Calculations on orthorhombic Zr3FeN(011) surface (Cmcm) with r²SCAN yield a γ_surf of 1.90 J/m2.

With PBEsol, we obtain for cubic Zr3AlO(110) surface (Pm-3m) a γ_surf of 1.74 J/m2.